According to r2SCAN, ZrSiS (#129) (-3% biaxial strain in the (110) plane, other dimensions held) has an avg. NN distance r_NN of 2.534 Å, a shortest Si–X distance (X in the first shell) of 2.439 Å and a maximum first-shell bond length around silicon of 2.762 Å.
At the PBEsol level, ZrMo2Mn (#216) (on the lattice of TiMo2Mn) shows an avg. NN distance r_NN of 2.631 Å and an avg. NN distance at the Zr site (8 neighbors) of 2.631 Å.
At the r2SCAN level, La4NiO8 (#65) (+1.5% shear strain between [010] and [001]) shows an avg. NN distance r_NN of 2.079 Å, a shortest Ni–X distance (X in the first shell) of 1.829 Å and a maximum first-shell bond length around nickel of 1.993 Å.
At the r2SCAN level, CdCr2VO6 (#146) (+1% uniaxial strain along [11-20]) (remark: doubtful: the cells may differ in a second way, such as a distortion that only some of them made, so their differences needn't come from the stated change) shows an avg. NN distance r_NN of 1.950 Å and a shortest O–X distance (X in the first shell) of 1.835 Å.